DFT results

[GGA-PBE] MnCoSn₂O₆ in R3, no. 146, (0001) biaxial strain, ε = -1.2%: density of states within about 0.2 eV of the Fermi level = 0.612 states/eV per atom, spin polarisation near the Fermi level = 97.08 %, largest spin moment on one atom = 4.239 μB
[r²SCAN] Sr3AlAs3 in Cmce, -3% uniaxial strain along [100]: longest distance from Sr to its first shell of neighbours = 3.662 Å, mean transverse strain = 0.734 %
[GGA-PBE] wurtzite InP, ε_[0001] = +1.5%, uniaxial: mean transverse strain = -0.302 %
[PET-MAD-S 1.6 (machine-learned potential)] BaPtSi₃ in I4mm, no. 107, ε_[001] = -1.5%, uniaxial: volume = 19.6 Å³ per atom